Simulation summary

Calculations on NH2NH on Ru(10-15) + 2.4 Me-amd/nm² precoverage (1.69 nm² cell, Me-amd: N,N'-dimethylacetamidinate) with rev-vdW-DF2 yield a shortest bond from adsorbate N to surface Ru of 2.11 Å, a N-H bond length within the adsorbate of 1.03 Å and a N-N bond length within the adsorbate of 1.45 Å.